Relaxed structures from a DFT study of these cases:
- a layer of atomic H on the Si/Ti-terminated TiSi(210) surface; axes b < c < a, 10.3 H atoms/nm²
- subsurface interstitial H under the Si/Ti-terminated TiSi(210) surface; axes b < c < a
- inward diffusion of H at the Si/Ti-terminated TiSi(210) surface; axes b < c < a
- outward diffusion of H at the Si/Ti-terminated TiSi(210) surface; axes b < c < a
- the transition state for diffusion of H into the Si/Ti-terminated TiSi(210) surface; axes b < c < a

They can include metastable forms, forms that only their symmetry keeps from distorting, and reference structures, such as a clean host or a free molecule. Many lattices were held, and may come from another functional. Learned potentials proposed many of the starting structures, and made any amorphous part.

A slab (10 H, 40 Si and 40 Ti atoms), relaxed in rev-vdW-DF2 with the first 24 atoms held:
90
Lattice="10.9641 0 0 -4.5495 8.8918 0 0 0 24" pbc="T T F"
Si 2.249 3.132 5.5
Si 7.063 4.437 5.5
Si -0.026 7.578 5.5
Si 4.788 8.883 5.5
Ti 0.701 1.08 5.642
Ti 4.493 4.382 5.642
Ti -1.574 5.526 5.642
Ti 2.218 8.828 5.642
Ti 3.853 1.25 6.136
Ti 8.75 2.393 6.136
Ti 1.578 5.696 6.136
Ti 6.475 6.839 6.136
Si 6.18 2.338 6.278
Si 0.03 3.644 6.278
Si 3.905 6.785 6.278
Si -2.245 8.089 6.278
Si -0.157 1.901 7.926
Si 4.657 3.206 7.926
Si -2.432 6.347 7.926
Si 2.382 7.652 7.926
Ti 2.087 3.151 8.068
Ti 6.984 4.295 8.068
Ti -0.188 7.597 8.068
Ti 4.709 8.741 8.068
Ti 1.441 0.024 8.571
Ti 6.347 1.154 8.578
Ti -0.831 4.474 8.585
Ti 4.073 5.599 8.577
Si 3.769 1.111 8.697
Si 8.59 2.407 8.705
Si 1.492 5.561 8.691
Si 6.316 6.849 8.698
Si 8.386 0.626 10.328
Si 2.25 1.983 10.35
Si 6.136 5.116 10.366
Si -0.014 6.443 10.364
Ti -0.342 1.918 10.527
Ti 4.58 3.063 10.492
Ti -2.588 6.366 10.5
Ti 2.294 7.507 10.513
Ti 1.686 4.396 10.949
Ti 7.771 3.227 11.003
Ti 5.49 7.703 10.973
Ti -0.586 8.844 10.993
Si -0.872 4.371 11.148
Si -3.151 8.775 11.125
Si 6.2 1.188 11.154
Si 3.926 5.66 11.151
H 9.203 2.239 11.976
Si 3.725 3.889 12.741
Si -0.098 0.722 12.795
Si -2.433 5.191 12.777
Si 1.468 8.332 12.818
Ti 2.192 1.828 12.921
Ti 5.954 5.133 12.946
Ti 8.26 0.726 12.952
Ti -0.121 6.283 12.964
Ti 5.309 1.997 13.428
Ti -0.78 3.132 13.439
Ti -3.006 7.594 13.4
Si 1.503 4.4 13.484
Ti 3.073 6.453 13.482
Si 5.391 7.553 13.514
Si 7.574 3.156 13.591
Si -0.752 8.792 13.566
Si 1.305 2.713 15.176
Ti 3.511 3.873 15.24
Ti -0.155 0.639 15.33
Ti -2.575 5.043 15.293
Si 3.98 8.421 15.308
Si 6.063 3.91 15.371
Si -0.994 7.099 15.383
Ti 1.323 8.268 15.391
Ti 2.929 0.826 15.7
Ti 7.872 1.964 15.746
Ti 0.742 5.238 15.734
Ti 5.61 6.383 15.711
Si 5.274 1.791 16.073
Si -0.851 3.169 16.12
Si 3.069 6.304 16.085
Si -3.168 7.637 16.058
H 7.252 0.267 16.416
H 1.249 1.274 16.461
H 3.634 2.424 16.555
H 7.285 5.952 16.608
H 0.525 6.971 16.611
H 8.41 3.594 16.669
H 2.394 4.767 16.693
H -0.14 4.166 17.187
H 4.198 6.359 17.215

A slab (10 H, 40 Si and 40 Ti atoms), relaxed in rev-vdW-DF2 with the first 24 atoms held:
90
Lattice="10.9641 0 0 -4.5495 8.8918 0 0 0 24" pbc="T T F"
Si 2.249 3.132 5.5
Si 7.063 4.437 5.5
Si -0.026 7.578 5.5
Si 4.788 8.883 5.5
Ti 0.701 1.08 5.642
Ti 4.493 4.382 5.642
Ti -1.574 5.526 5.642
Ti 2.218 8.828 5.642
Ti 3.853 1.25 6.136
Ti 8.75 2.393 6.136
Ti 1.578 5.696 6.136
Ti 6.475 6.839 6.136
Si 6.18 2.338 6.278
Si 0.03 3.644 6.278
Si 3.905 6.785 6.278
Si -2.245 8.089 6.278
Si -0.157 1.901 7.926
Si 4.657 3.206 7.926
Si -2.432 6.347 7.926
Si 2.382 7.652 7.926
Ti 2.087 3.151 8.068
Ti 6.984 4.295 8.068
Ti -0.188 7.597 8.068
Ti 4.709 8.741 8.068
Ti 1.437 0.023 8.572
Ti 6.349 1.152 8.577
Ti -0.828 4.475 8.584
Ti 4.075 5.603 8.572
Si 3.769 1.106 8.696
Si 8.59 2.42 8.687
Si 1.493 5.56 8.692
Si 6.315 6.851 8.704
Si 8.4 0.706 10.332
Si 2.256 1.974 10.35
Si 6.143 5.108 10.357
Si -0.009 6.419 10.371
Ti -0.318 1.914 10.496
Ti 4.593 3.04 10.493
Ti -2.584 6.358 10.503
Ti 2.332 7.504 10.535
Ti 7.752 3.228 10.983
Ti 1.68 4.384 10.951
Ti 5.444 7.679 10.992
Ti -0.597 8.828 10.991
Si 3.931 5.578 11.12
Si -3.176 8.768 11.127
Si 6.201 1.164 11.154
Si -0.889 4.314 11.159
H 3.647 7.788 11.97
Si 3.728 3.859 12.744
Si -0.154 0.752 12.773
Si -2.438 5.184 12.776
Si 1.412 8.328 12.825
Ti 2.179 1.813 12.922
Ti 5.952 5.121 12.936
Ti 8.231 0.657 12.956
Ti -0.122 6.266 12.965
Ti 5.314 1.98 13.427
Ti 3.1 6.464 13.444
Ti -2.995 7.597 13.398
Ti -0.758 3.145 13.471
Si 7.616 3.099 13.546
Si 1.518 4.4 13.485
Si 5.451 7.539 13.56
Si -0.769 8.789 13.574
Si 1.314 2.707 15.174
Ti 3.523 3.862 15.24
Ti -0.148 0.63 15.328
Si 6.083 3.885 15.337
Ti -2.567 5.027 15.288
Si 3.991 8.406 15.32
Si -0.991 7.089 15.388
Ti 1.331 8.259 15.393
Ti 2.935 0.818 15.711
Ti 7.881 1.95 15.745
Ti 0.756 5.232 15.731
Ti 5.621 6.355 15.733
Si 5.283 1.782 16.072
Si -0.843 3.16 16.127
Si 3.082 6.293 16.074
Si -3.164 7.624 16.066
H 7.246 0.267 16.424
H 1.252 1.281 16.457
H 3.646 2.421 16.557
H 7.296 5.918 16.613
H 0.552 6.96 16.614
H 8.422 3.584 16.668
H 2.402 4.752 16.684
H -0.131 4.16 17.188
H 4.205 6.321 17.217

A slab (10 H, 40 Si and 40 Ti atoms), relaxed in rev-vdW-DF2 with the first 24 atoms held:
90
Lattice="10.9641 0 0 -4.5495 8.8918 0 0 0 24" pbc="T T F"
Si 2.249 3.132 5.5
Si 7.063 4.437 5.5
Si -0.026 7.578 5.5
Si 4.788 8.883 5.5
Ti 0.701 1.08 5.642
Ti 4.493 4.382 5.642
Ti -1.574 5.526 5.642
Ti 2.218 8.828 5.642
Ti 3.853 1.25 6.136
Ti 8.75 2.393 6.136
Ti 1.578 5.696 6.136
Ti 6.475 6.839 6.136
Si 6.18 2.338 6.278
Si 0.03 3.644 6.278
Si 3.905 6.785 6.278
Si -2.245 8.089 6.278
Si -0.157 1.901 7.926
Si 4.657 3.206 7.926
Si -2.432 6.347 7.926
Si 2.382 7.652 7.926
Ti 2.087 3.151 8.068
Ti 6.984 4.295 8.068
Ti -0.188 7.597 8.068
Ti 4.709 8.741 8.068
Ti 1.443 0.03 8.544
Ti 6.35 1.151 8.584
Ti -0.831 4.473 8.588
Ti 4.071 5.601 8.577
Si 3.776 1.109 8.701
Si 8.588 2.407 8.7
Si 1.492 5.562 8.696
Si 6.313 6.847 8.694
Si 2.257 1.986 10.349
Si 8.406 0.675 10.372
Si 6.13 5.117 10.362
Si -0.016 6.424 10.374
Ti -0.315 1.925 10.496
Ti 4.586 3.058 10.494
Ti -2.589 6.356 10.501
Ti 2.303 7.514 10.511
Ti 7.749 3.235 10.986
Ti 1.683 4.389 10.957
Ti 5.455 7.681 10.968
Si -3.245 8.757 11.036
Ti -0.603 8.83 11.015
Si 6.196 1.178 11.157
Si -0.889 4.321 11.163
Si 3.916 5.647 11.152
H 2.588 0.053 12.393
Si 3.734 3.878 12.744
Si -0.149 0.769 12.77
Si -2.431 5.199 12.781
Si 1.485 8.312 12.826
Ti 2.202 1.818 12.93
Ti 5.962 5.13 12.942
Ti 8.244 0.696 12.978
Ti -0.112 6.277 12.975
Ti 5.324 1.991 13.428
Ti -2.987 7.62 13.386
Ti -0.754 3.154 13.476
Si 1.517 4.403 13.494
Ti 3.089 6.445 13.495
Si 5.406 7.56 13.513
Si 7.622 3.118 13.552
Si -0.668 8.776 13.668
Si 1.323 2.707 15.178
Ti 3.528 3.867 15.243
Ti -0.137 0.633 15.324
Si 6.09 3.894 15.345
Ti -2.558 5.028 15.291
Si 4.006 8.412 15.329
Si -0.971 7.073 15.423
Ti 1.363 8.252 15.426
Ti 2.937 0.824 15.731
Ti 7.887 1.958 15.748
Ti 5.631 6.37 15.706
Ti 0.771 5.22 15.755
Si 5.292 1.783 16.075
Si -0.837 3.167 16.132
Si 3.096 6.296 16.104
Si -3.155 7.633 16.054
H 7.282 0.264 16.446
H 1.25 1.28 16.476
H 3.661 2.427 16.566
H 7.308 5.954 16.604
H 0.512 6.96 16.625
H 8.437 3.59 16.68
H 2.426 4.752 16.701
H -0.098 4.133 17.207
H 4.249 6.326 17.217

A slab (10 H, 40 Si and 40 Ti atoms), relaxed in rev-vdW-DF2 with the first 24 atoms held:
90
Lattice="10.9641 0 0 -4.5495 8.8918 0 0 0 24" pbc="T T F"
Si 2.249 3.132 5.5
Si 7.063 4.437 5.5
Si -0.026 7.578 5.5
Si 4.788 8.883 5.5
Ti 0.701 1.08 5.642
Ti 4.493 4.382 5.642
Ti -1.574 5.526 5.642
Ti 2.218 8.828 5.642
Ti 3.853 1.25 6.136
Ti 8.75 2.393 6.136
Ti 1.578 5.696 6.136
Ti 6.475 6.839 6.136
Si 6.18 2.338 6.278
Si 0.03 3.644 6.278
Si 3.905 6.785 6.278
Si -2.245 8.089 6.278
Si -0.157 1.901 7.926
Si 4.657 3.206 7.926
Si -2.432 6.347 7.926
Si 2.382 7.652 7.926
Ti 2.087 3.151 8.068
Ti 6.984 4.295 8.068
Ti -0.188 7.597 8.068
Ti 4.709 8.741 8.068
Ti 1.442 0.025 8.575
Ti 6.351 1.152 8.58
Ti -0.831 4.473 8.578
Ti 4.073 5.602 8.576
Si 3.773 1.11 8.699
Si 8.59 2.405 8.7
Si 1.493 5.562 8.692
Si 6.316 6.85 8.693
Si 8.404 0.673 10.372
Si 2.26 1.979 10.353
Si 6.13 5.122 10.363
Si -0.017 6.419 10.367
Ti -0.312 1.913 10.488
Ti 4.582 3.064 10.491
Ti -2.591 6.364 10.5
Ti 2.298 7.517 10.508
Ti 1.689 4.391 10.947
Ti 7.746 3.234 10.98
Ti 5.487 7.698 10.962
Ti -0.595 8.829 10.994
Si -0.877 4.305 11.142
Si 3.92 5.66 11.149
Si -3.163 8.776 11.138
Si 6.189 1.181 11.153
Si 3.727 3.887 12.741
Si -2.412 5.166 12.735
Si -0.152 0.777 12.765
Si 1.452 8.32 12.816
Ti 2.187 1.826 12.927
Ti 8.22 0.714 12.975
Ti 5.961 5.156 12.958
Ti -0.13 6.273 12.963
Ti 5.297 1.986 13.43
Ti -3.038 7.598 13.429
Ti -0.775 3.156 13.476
Si 1.503 4.4 13.482
Ti 3.065 6.449 13.485
Si 5.338 7.607 13.489
Si 7.59 3.13 13.55
Si -0.767 8.781 13.565
H 7.01 6.082 14.336
Si 1.297 2.714 15.173
Ti 3.511 3.871 15.238
Ti -0.172 0.633 15.316
Ti 8.36 5.041 15.258
Si 3.961 8.423 15.32
Si 6.055 3.863 15.376
Si -1.022 7.096 15.379
Ti 1.309 8.254 15.395
Ti 2.92 0.824 15.698
Ti 7.863 1.963 15.743
Ti 0.738 5.234 15.733
Ti 5.622 6.377 15.676
Si 5.262 1.768 16.09
Si -0.864 3.171 16.128
Si 3.072 6.299 16.084
Si -3.169 7.692 16.167
H 7.231 0.273 16.424
H 1.232 1.308 16.429
H 3.613 2.424 16.548
H 7.288 5.977 16.597
H 0.518 6.958 16.619
H 8.424 3.6 16.664
H 2.396 4.773 16.695
H -0.145 4.163 17.189
H 4.219 6.354 17.198

A slab (10 H, 40 Si and 40 Ti atoms), relaxed in rev-vdW-DF2 with the first 24 atoms held:
90
Lattice="10.9641 0 0 -4.5495 8.8918 0 0 0 24" pbc="T T F"
Si 2.249 3.132 5.5
Si 7.063 4.437 5.5
Si -0.026 7.578 5.5
Si 4.788 8.883 5.5
Ti 0.701 1.08 5.642
Ti 4.493 4.382 5.642
Ti -1.574 5.526 5.642
Ti 2.218 8.828 5.642
Ti 3.853 1.25 6.136
Ti 8.75 2.393 6.136
Ti 1.578 5.696 6.136
Ti 6.475 6.839 6.136
Si 6.18 2.338 6.278
Si 0.03 3.644 6.278
Si 3.905 6.785 6.278
Si -2.245 8.089 6.278
Si -0.157 1.901 7.926
Si 4.657 3.206 7.926
Si -2.432 6.347 7.926
Si 2.382 7.652 7.926
Ti 2.087 3.151 8.068
Ti 6.984 4.295 8.068
Ti -0.188 7.597 8.068
Ti 4.709 8.741 8.068
Ti 1.442 0.024 8.579
Ti 6.351 1.153 8.577
Ti -0.832 4.472 8.576
Ti 4.074 5.601 8.577
Si 3.772 1.11 8.699
Si 8.59 2.406 8.7
Si 1.494 5.561 8.693
Si 6.316 6.85 8.693
Si 8.404 0.675 10.366
Si 2.26 1.976 10.355
Si 6.129 5.124 10.364
Si -0.016 6.419 10.361
Ti -0.312 1.91 10.494
Ti 4.58 3.067 10.492
Ti -2.591 6.365 10.497
Ti 2.3 7.52 10.505
Ti 7.741 3.236 10.984
Ti 1.689 4.388 10.953
Ti 5.487 7.7 10.961
Ti -0.593 8.827 10.991
Si 6.186 1.186 11.149
Si -0.878 4.306 11.137
Si 3.92 5.659 11.149
Si -3.162 8.774 11.149
Si 3.731 3.891 12.749
Si -2.408 5.173 12.729
Si -0.145 0.78 12.788
Si 1.458 8.329 12.809
Ti 2.195 1.823 12.925
Ti -0.104 6.268 12.945
Ti 8.223 0.733 12.952
Ti 5.962 5.16 12.959
Ti 5.298 1.997 13.438
Ti -0.78 3.167 13.471
Si 1.507 4.381 13.492
Ti 3.063 6.445 13.482
Ti -3.032 7.582 13.451
Si 5.345 7.605 13.483
Si 7.587 3.142 13.561
Si -0.76 8.782 13.561
H 7.01 6.085 14.347
Si 1.298 2.681 15.179
Ti -2.568 5.05 15.248
Si 3.915 8.437 15.249
Ti -0.16 0.578 15.347
Ti 3.505 3.871 15.251
Si -0.971 7.079 15.333
Si 6.063 3.916 15.425
Ti 1.303 8.271 15.387
Ti 2.895 0.762 15.72
Ti 7.863 1.975 15.748
Ti 0.745 5.216 15.732
Ti 5.593 6.456 15.712
Si 5.25 1.784 16.082
Si -0.845 3.131 16.134
Si 3.056 6.305 16.076
Si -3.086 7.521 16.236
H 7.263 0.256 16.409
H 1.231 1.055 16.577
H 3.618 2.397 16.552
H 0.505 6.961 16.585
H 6.05 8.036 16.643
H 8.445 3.592 16.658
H 2.406 4.769 16.71
H -0.16 4.163 17.183
H 4.181 6.451 17.204

A slab (10 H, 40 Si and 40 Ti atoms), relaxed in rev-vdW-DF2 with the first 24 atoms held:
90
Lattice="10.9641 0 0 -4.5495 8.8918 0 0 0 24" pbc="T T F"
Si 2.249 3.132 5.5
Si 7.063 4.437 5.5
Si -0.026 7.578 5.5
Si 4.788 8.883 5.5
Ti 0.701 1.08 5.642
Ti 4.493 4.382 5.642
Ti -1.574 5.526 5.642
Ti 2.218 8.828 5.642
Ti 3.853 1.25 6.136
Ti 8.75 2.393 6.136
Ti 1.578 5.696 6.136
Ti 6.475 6.839 6.136
Si 6.18 2.338 6.278
Si 0.03 3.644 6.278
Si 3.905 6.785 6.278
Si -2.245 8.089 6.278
Si -0.157 1.901 7.926
Si 4.657 3.206 7.926
Si -2.432 6.347 7.926
Si 2.382 7.652 7.926
Ti 2.087 3.151 8.068
Ti 6.984 4.295 8.068
Ti -0.188 7.597 8.068
Ti 4.709 8.741 8.068
Ti 1.442 0.024 8.571
Ti 6.351 1.152 8.585
Ti -0.832 4.473 8.584
Ti 4.07 5.602 8.575
Si 3.772 1.11 8.702
Si 8.59 2.406 8.699
Si 1.492 5.561 8.697
Si 6.316 6.849 8.693
Si 2.212 1.986 10.315
Si 8.424 0.664 10.368
Si 6.129 5.112 10.352
Si -0.015 6.423 10.37
Ti -0.324 1.916 10.497
Ti 4.57 3.041 10.519
Ti -2.588 6.36 10.498
Ti 2.3 7.518 10.511
Ti 7.749 3.236 10.98
Ti 1.695 4.387 10.965
Ti 5.496 7.694 10.968
Ti -0.581 8.849 11.005
Si 3.926 5.668 11.143
Si -3.153 8.776 11.132
Si 6.246 1.163 11.155
Si -0.883 4.313 11.159
H 4.005 1.705 11.965
Si -0.137 0.763 12.771
Si 3.728 3.944 12.763
Si -2.425 5.192 12.768
Si 1.463 8.322 12.836
Ti 2.219 1.824 12.912
Ti 5.974 5.147 12.917
Ti 8.233 0.695 12.981
Ti -0.11 6.261 12.95
Ti 5.285 1.993 13.424
Ti -3.01 7.6 13.406
Ti -0.753 3.145 13.483
Si 7.614 3.118 13.537
Si 1.511 4.394 13.507
Ti 3.078 6.446 13.485
Si 5.387 7.568 13.511
Si -0.744 8.737 13.596
Si 1.352 2.687 15.211
Ti 3.548 3.873 15.243
Ti -0.165 0.621 15.316
Si 6.097 3.945 15.281
Ti -2.564 5.018 15.278
Si 3.965 8.42 15.327
Si -1.016 7.04 15.357
Ti 1.28 8.291 15.441
Ti 2.961 0.767 15.711
Ti 5.604 6.387 15.703
Ti 7.817 1.96 15.75
Ti 0.744 5.222 15.751
Si 5.201 1.946 16.122
Si -0.854 3.143 16.127
Si 3.064 6.304 16.085
Si -3.17 7.623 16.075
H 1.259 1.249 16.411
H 7.203 0.286 16.496
H 4.561 0.236 16.63
H 7.287 5.948 16.589
H 0.613 6.933 16.644
H 8.399 3.59 16.66
H 2.393 4.785 16.709
H -0.141 4.123 17.2
H 4.198 6.337 17.212

A slab (10 H, 40 Si and 40 Ti atoms), relaxed in rev-vdW-DF2 with the first 24 atoms held:
90
Lattice="10.9641 0 0 -4.5495 8.8918 0 0 0 24" pbc="T T F"
Si 2.249 3.132 5.5
Si 7.063 4.437 5.5
Si -0.026 7.578 5.5
Si 4.788 8.883 5.5
Ti 0.701 1.08 5.642
Ti 4.493 4.382 5.642
Ti -1.574 5.526 5.642
Ti 2.218 8.828 5.642
Ti 3.853 1.25 6.136
Ti 8.75 2.393 6.136
Ti 1.578 5.696 6.136
Ti 6.475 6.839 6.136
Si 6.18 2.338 6.278
Si 0.03 3.644 6.278
Si 3.905 6.785 6.278
Si -2.245 8.089 6.278
Si -0.157 1.901 7.926
Si 4.657 3.206 7.926
Si -2.432 6.347 7.926
Si 2.382 7.652 7.926
Ti 2.087 3.151 8.068
Ti 6.984 4.295 8.068
Ti -0.188 7.597 8.068
Ti 4.709 8.741 8.068
Ti 1.443 0.028 8.573
Ti 6.349 1.153 8.585
Ti -0.832 4.471 8.582
Ti 4.071 5.601 8.569
Si 3.772 1.111 8.698
Si 8.589 2.405 8.701
Si 1.492 5.561 8.695
Si 6.317 6.851 8.692
Si 8.403 0.675 10.373
Si 2.262 1.978 10.36
Si 6.131 5.12 10.351
Si -0.018 6.416 10.367
Ti -0.314 1.915 10.492
Ti 4.586 3.061 10.489
Ti -2.589 6.362 10.499
Ti 2.294 7.521 10.505
Ti 7.739 3.234 10.981
Ti 1.681 4.387 10.957
Ti 5.486 7.7 10.962
Ti -0.587 8.83 10.986
Si 3.918 5.671 11.133
Si -3.161 8.777 11.131
Si 6.191 1.182 11.167
Si -0.892 4.307 11.159
Si 3.724 3.915 12.706
Si -0.147 0.763 12.77
Si -2.434 5.188 12.769
Si 1.469 8.307 12.823
Ti 5.961 5.142 12.918
Ti 8.228 0.691 12.976
Ti 2.207 1.81 12.952
Ti -0.106 6.244 12.951
Ti -3.019 7.601 13.405
Ti 5.285 1.976 13.469
Ti -0.763 3.142 13.485
Si 7.605 3.112 13.538
Si 1.516 4.374 13.508
Ti 3.077 6.435 13.486
Si 5.381 7.566 13.504
Si -0.745 8.715 13.534
H 3.564 2.105 14.336
Ti 3.534 3.851 15.221
Ti -0.17 0.616 15.319
Si 1.304 2.699 15.253
Si 6.078 3.934 15.273
Ti 8.382 5.022 15.281
Si -1.025 7.043 15.339
Si 3.954 8.418 15.316
Ti 1.264 8.286 15.414
Ti 2.984 0.782 15.673
Ti 0.735 5.225 15.748
Ti 5.598 6.386 15.697
Ti 7.804 1.955 15.755
Si -0.88 3.147 16.143
Si 3.062 6.29 16.076
Si -3.172 7.622 16.067
Si 5.239 1.939 16.237
H 1.271 1.221 16.404
H 7.21 0.257 16.466
H 4.546 0.213 16.621
H 7.262 5.925 16.583
H 0.614 6.936 16.634
H 8.362 3.591 16.663
H 2.397 4.789 16.703
H -0.19 4.157 17.204
H 4.19 6.339 17.209
